Computed values

compound	case	functional	remark	passivation reaction energy (negative if exothermic) exchanging atoms with O<sub>2</sub> molecules and N<sub>2</sub> molecules at a Fermi level at mid-gap of GaN [eV]
O-substituted N dangling bond with two Si back-bonds near the Si<sub>3</sub>N<sub>4</sub>/polar GaN interfaces	N-face (000-1) GaN/a-Si<sub>3</sub>N<sub>4</sub> interface 2, 2.5 Å into the Si<sub>3</sub>N<sub>4</sub>	HISS	one site in one model; not checked against measurements	-4.38